Computed values

formula, space group, method, mean separation ⟨d⟩ between arsenic and its 4 closest neighbors [Å]
In3As2N, Cmc2_1, DFT (r2SCAN), 2.641
Mg4SbAs7, P1, DFT (r2SCAN), 2.555